Computed values

RuTi in Pm-3m, Ga diffusion by exchange with a vacancy, on Ru's site, paired with a vacancy of Ru, rich limits set by the pure elements or spontaneous vacancies, ignoring other compounds / r2SCAN (remark: this method missed its lab check; an upper bound; diffusion in real samples may be far faster) / Ru-rich activation energy for diffusion via equilibrium vacancies: 7.08 eV / Ti-rich activation energy for diffusion via equilibrium vacancies: 5.38 eV
Nb (niobium) in Im-3m, K diffusion by exchange with a vacancy, on Nb's site, paired with a vacancy of Nb / RPBE on r2SCAN geometries (remark: the same calculation in r2SCAN missed its lab check on differences between solutes) / activation energy for diffusion including vacancy formation, thermal equilibrium vacancies: 2.49 eV / extrinsic diffusion activation energy (fixed vacancy concentration): -0.12 eV
IrSi (iridium monosilicide) in Pnma, Mn diffusion by exchange with a vacancy, on Ir's site, paired with a vacancy of Ir, axes b < a < c, rich limits set by the pure elements or spontaneous vacancies, ignoring other compounds / PBEsol on r2SCAN geometries (remark: the same calculation in r2SCAN missed its lab check; diffusion in real samples may be far faster) / Ir-rich activation energy for diffusion via equilibrium vacancies: 4.59 eV / Si-rich activation energy for diffusion via equilibrium vacancies: 3.13 eV
Ru₂Al₃ in I4/mmm, Li diffusion by exchange with a vacancy, on Ru's site, paired with a vacancy of Ru, rich limits set by the pure elements or spontaneous vacancies, ignoring other compounds / PBEsol on r2SCAN geometries (remark: the same calculation in r2SCAN missed its lab check; an upper bound; diffusion in real samples may be far faster) / Ru-rich activation energy for diffusion via equilibrium vacancies: 5.30 eV / Al-rich activation energy for diffusion via equilibrium vacancies: 3.62 eV
OsAl in Pm-3m, Ca migration by the vacancy mechanism, on Al's site, paired with a vacancy of Al, rich limits set by the pure elements or spontaneous vacancies, ignoring other compounds / RPBE on r2SCAN geometries (remark: the same calculation in r2SCAN missed its lab check; an upper bound; diffusion in real samples may be far faster) / Os-rich activation energy for diffusion via equilibrium vacancies: 5.41 eV / Al-rich activation energy for diffusion via equilibrium vacancies: 6.13 eV
TiSi₂ (titanium disilicide) in Cmcm, Si diffusion via vacancies, self-diffusion, axes a < c < b, rich limits set by the pure elements or spontaneous vacancies, ignoring other compounds / optB86b-vdW on r2SCAN geometries (remark: the same calculation in r2SCAN missed its lab check; diffusion in real samples may be far faster) / Ti-rich activation energy for diffusion via equilibrium vacancies: 0.74 eV / Si-rich activation energy for diffusion via equilibrium vacancies: 1.59 eV
HfN in Fm-3m, Fe migration by the vacancy mechanism, on Hf's site, paired with a vacancy of Hf, rich limits set by the pure elements or spontaneous vacancies, ignoring other compounds / optB86b-vdW on r2SCAN geometries (remark: the same calculation in r2SCAN missed its lab check; diffusion in real samples may be far faster) / Hf-rich activation energy for diffusion via equilibrium vacancies: 4.73 eV / N-rich activation energy for diffusion via equilibrium vacancies: 3.07 eV
NiSi₂ (nickel disilicide) in Fm-3m, Ir diffusion by exchange with a vacancy, on Ni's site, paired with a vacancy of Ni, rich limits set by the pure elements or spontaneous vacancies, ignoring other compounds / r2SCAN (remark: this method missed its lab check; an upper bound; diffusion in real samples may be far faster) / Ni-rich activation energy for diffusion via equilibrium vacancies: 6.59 eV / Si-rich activation energy for diffusion via equilibrium vacancies: 6.26 eV